Task: estimate the r2SCAN result for an O atom (bonded to 1 In and 3 Zn; 3.40 Å from the defect) at an O vacancy (charge 0; the missing O was bonded to 1 In, 1 Ga and 1 Zn; nearest metals Ga at 1.4 Å, In at 1.8 Å, Zn at 2.5 Å, In at 3.5 Å and In at 3.5 Å) in amorphous multicomponent oxide with In, Ga and Zn cations in a mole ratio of 1:1:4 (remark: such values missed their lab check; a learned potential made the glass).
Answer: ¹⁷O quadrupolar coupling constant C_Q 3.05 MHz and asymmetry parameter η of the electric field gradient tensor 0.35

Q: What does r²SCAN with semicore states give for an O atom (bonded to 4 Ga at 1.95 to 2.22 Å) in a-Ga₂O₃ (defect-free, quenched sample 3) (remark: such values missed their lab check; a learned potential made the glass)?
A: The ¹⁷O quadrupolar coupling constant C_Q is 4.52 MHz.

Q: What does HSE06 on r²SCAN geometries give for an O atom (bonded to 2 Ga and 1 Zn; 2.59 Å from the defect) at an O vacancy holding one H (charge +1; as H on metal; the missing O was bonded to 3 Ga; nearest metals Ga at 1.7 Å, Ga at 2.0 Å, Ga at 2.2 Å, Ga at 3.5 Å and Ga at 3.5 Å) in amorphous multicomponent oxide with In, Ga and Zn cations in a mole ratio of 1:3:2 (remark: such values missed their lab check; a learned potential made the glass)?
A: The ¹⁷O quadrupolar coupling constant C_Q is 6.14 MHz.

Task: estimate the LAK on r²SCAN geometries result for an O atom (bonded to 2 In and 1 Ga; 3.16 Å from the defect) at interstitial H (charge -1; as a hydroxyl; nearest metals Ga at 2.4 Å, In at 2.6 Å, In at 2.7 Å, Zn at 3.3 Å and In at 3.6 Å) in amorphous In-Ga-Zn oxide (In:Ga:Zn = 3:1:2) (remark: such values missed their lab check; a learned potential made the glass; it may ionize in a larger cell; metals trap two of the electrons, and in HSE06 such forms are almost never as stable as charge +1).
Answer: ¹⁷O quadrupolar coupling constant C_Q 5.34 MHz